{"formula": "I2Pb", "sg": "P-62m, #189", "xc": "r2SCAN, of the electrons alone", "Δn": 0.070, "n": 2.903, "observed": "I2Pb (P-3m1): refractive index = 2.7"}
{"formula": "F6LiP", "sg": "R-3, #148", "xc": "r2SCAN, of the electrons alone, at long wavelengths", "Δn": 0.009, "n": 1.304}
{"formula": "K2SnI6", "sg": "I4/m", "xc": "r2SCAN, of the electrons alone, at long wavelengths", "Δn": 0.242, "n": 2.247}
{"formula": "demicheleite-(I) (BiIS)", "xc": "r2SCAN, of the electrons alone, at long wavelengths", "Δn": 0.648, "n": 2.943}
{"formula": "ZnBr3Cl", "sg": "C2/c", "xc": "r2SCAN, of the electrons alone, at long wavelengths", "Δn": 1.019, "n": 2.083}
{"formula": "Br5LiPb2", "sg": "C2/c, #15", "xc": "r2SCAN, of the electrons alone, at long wavelengths", "Δn": 0.049, "n": 2.282}
{"formula": "I6Ra2Sr", "sg": "P-62m, #189", "xc": "r2SCAN, of the electrons alone", "Δn": 0.043, "n": 2.023}
{"formula": "UB2O6", "sg": "C2", "xc": "r2SCAN, of the electrons alone, at long wavelengths", "Δn": 0.190, "n": 1.789}
{"formula": "MoO3", "sg": "Cmcm, #63", "xc": "r2SCAN, of the electrons alone, at long wavelengths", "Δn": 0.515, "n": 2.277, "observed": "MoO3 (Pnma): refractive index = 2.3"}
{"formula": "SbTe3Tl3", "sg": "R3m, #160", "xc": "r2SCAN, of the electrons alone, at long wavelengths", "Δn": 0.163, "n": 3.590}
{"formula": "Hg3S3SeTl2", "sg": "Cc, #9", "xc": "r2SCAN, of the electrons alone, at long wavelengths", "Δn": 0.264, "n": 2.963}
{"formula": "O7Se2Ti", "sg": "P3, #143", "xc": "r2SCAN, of the electrons alone, at long wavelengths", "Δn": 0.225, "n": 1.964}